First-principles data

Al3Co2 (R-3m) was studied in DFT (PBEsol), where its electronic DOS in a window of about ±0.2 eV centered on the Fermi energy equals 0.702 states/eV per atom, its spin polarization near EF equals -13.92 %, its Hill-averaged shear modulus GH equals 66.80 GPa, its Young's modulus (Voigt–Reuss–Hill average) equals 172.5 GPa, its elastic modulus C11 equals 222.1 GPa and its elastic modulus C12 equals 96.36 GPa.